DFT results

Calculations on interstitial O in AlSb [F-43m] (charge -2) with PBEsol yield a radial distance R of the 3 nearest Al atoms from O of 1.86 Å, a force constant k of the O–Al stretch (3 nearest Al atoms) of 7.3 eV/Å², a radial distance R of the 3 nearest Sb atoms from O of 3.09 Å, a force constant k of the O–Sb stretch (3 nearest Sb atoms) of 2.0 eV/Å², a 4th shortest O–Al interatomic distance of 3.30 Å and a spring constant along the line from oxygen to the 4th closest aluminum atom of -0.4 eV/Å².
Calculations on the point defect Brᵢ in titanium disilicide (TiSi₂) [Fddd, No. 70] (Br kicks out one Si and occupies its site, Br₂ partial pressure of 1 bar, neglecting compound formation) with r²SCAN+rVV10 on rescaled r²SCAN geometries (remark: not checked against measurements) yield a log10 of the equilibrium concentration of dissolved Br in atoms per host atom at 100 °C of -56.6, a log10 of the equilibrium concentration of dissolved Br in atoms per host atom at 400 °C of -33.5 and a log10 of the equilibrium concentration of dissolved Br in atoms per host atom at 800 °C of -22.8.
Calculations on Zn on Si's site next to interstitial Cu in diamond cubic Si [Fd-3m] (charge 0, spin 1/2, about Cs symmetry, nucleus: Si with 4 Si at 2.36 to 2.37 Å, 2.36 Å from the atom with the most spin, mean of 2 alike) with HSE06 (remark: the isotropic part lacks core polarization) yield a smallest-magnitude principal value of the ²⁹Si hyperfine tensor of -1.69 MHz, a middle principal silicon-29 HFC value by magnitude of -2.67 MHz and a ²⁹Si A-tensor eigenvalue of greatest magnitude of -14.8 MHz.
With PBEsol, we obtain for monoclinic ZrO₂ in P21/c symmetry with an Ge fraction of 6.25% on the cation sites, dopants occupying neighbouring cation planes in turn, the planes normal to c of the polar phase (supercell of Zr₃₀Ge₂O₆₄, σij = 0 for all components) (remark: not checked against measurements) an E − E_Pca2_1 of -47.0 meV per formula unit.
With r²SCAN+rVV10//rev-vdW-DF2, we obtain for the reaction NH2NH* → NHNH* + H* on Mo(111) (remark: not checked against measurements) a ΔEr (each adsorbed species calculated separately) of -0.23 eV.
With RPBE on r²SCAN+rVV10 geometries, we obtain for a shorted MIM capacitor with a wurtzite Al₀.₆₇Sc₀.₃₃N(0001) dielectric and Al(111) electrodes (8 cation planes thick, ordered alloy with zigzag chains of the rarer cation, fcc Al strained to fit the film, abrupt single-domain model, with 1/3 F added for each outermost cation at its top interface) (remark: not checked against measurements; an electrode reconstructed) a difference in electron barrier height averaged over both contacts (upward minus downward polarisation) of -0.58 eV and an areal energy difference ΔE/A (polarised up minus polarised down) of -0.06 J m⁻².
With rev-vdW-DF2, we obtain for bond scission in Ta(NH₂)(HI)* to give Ta(NH₂)* and HI* on the N-terminated ε-TaN(101̄1) slab (remark: this method puts whole depositions too far uphill) a ΔEr (each adsorbed species calculated separately) of -0.14 eV.
Calculations on the gas-phase dissociation SnF4(C2H4)⁺ (in loosely held pieces) → SnF4⁺ + C2H4 with ωB97M-V//ωB97X-D3(BJ) (remark: not checked against measurements) yield a fragmentation energy at 0 K of 4.18 eV.
With r²SCAN+rVV10, we obtain for H2 adsorbed on a full inhibitor layer of pivalic acid (bound by tBuCOOH + OH* → C5H9O2* + H2O; 0.7 per nm²) on methylated amorphous SiO2 (a model of SiOCH), with 2.8 Si-CH3 and 1.4 OH per nm² (1.45 nm² cell) (remark: one patch of a glass that a learned potential made; the slab may have a lower form) a shortest distance from the molecule's H to the surface's O of 2.91 Å and a Bader net charge of the adsorbate of 0.00 e.
Calculations on the reaction of MoOCl₃ with HI to form MoOCl₂I and HCl in the gas phase with PBE0-D3(BJ)//ωB97X-D3(BJ) (remark: the same calculation in ωB97M-V missed its lab check on transition metals' reaction enthalpies) yield a ΔrH(298 K) of -13.3 kJ mol⁻¹.
Calculations on MoCoB [Pnma, No. 62] (r²SCAN geometry, b < a < c setting) with r2SCAN yield an average Fermi velocity of 2.73 ×10⁵ m/s.
With PBE0-D3(BJ)/SMD//B3LYP-D4 with 12 explicit outer waters, we obtain for the reaction [Hg(H₂O)₆]²⁺ + C₂H₃N₃ ⇌ [Hg(C₂H₃N₃)(H₂O)₅]²⁺ + H₂O in aqueous solution (ligand, in any protonation state: 1,2,4-triazole) (remark: the same calculation in ωB97M-V/SMD missed its lab check; the method's mean absolute error on like measurements is 2.2 log units) a log₁₀ K_bind (25 °C) of 5.4.
With r²SCAN ΔSCF on r²SCAN+rVV10 geometries, we obtain for a Zn atom (in C2H5O3Zn; bonded to O, and to 2 O of the surface) of the adsorbed product of the step O-ZnEt* + O3 → O-Zn(OOOEt)* (earlier: ZnEt2 binds at O-H and loses Et as C2H6) on hydroxylated (0001) surface of wurtzite ZnO with 5.6 bridging OH groups per nm² (0.92 nm⁻² coverage) (remark: its lab check passed, but had no case like this; the slab has an unscreened polarization field; the product may have lower forms) a final-state term of ΔEB(Zn 2p3/2) relative to the substrate peak of 0.13 eV.
Calculations on the gas-phase ion-pair formation e⁻ + GaH3(SMe2) → GaH3⁻ + Me2S⁺ + e⁻ with B2GP-PLYP-D3(BJ)//ωB97X-D3(BJ) (remark: not checked against measurements) yield a thermodynamic threshold energy at 0 K of 9.07 eV.
Calculations on an O atom (bonded to 3 In; 2.92 Å from the defect) at interstitial H (charge -1; as H on metal; nearest metals Zn at 1.7 Å, In at 2.1 Å, Ga at 2.2 Å, In at 3.2 Å and In at 3.7 Å) in non-crystalline In–Ga–Zn oxide with [In]:[Ga]:[Zn] = 4:1:1 with LAK on r²SCAN geometries (remark: such values missed their lab check; a learned potential made the glass; usually not the lowest form at this charge; includes a lasting rearrangement of the glass) yield a NQCC C_Q for ¹⁷O of 2.98 MHz.
Calculations on the reaction Ru(dmpd)* → Ru* + dmpd* on Ru(0001) (dmpd: 2,4-dimethylpentadienyl) with r²SCAN+rVV10//rev-vdW-DF2 (remark: this method puts whole depositions too far uphill) yield a ΔEr (each adsorbed species calculated separately) of -0.37 eV.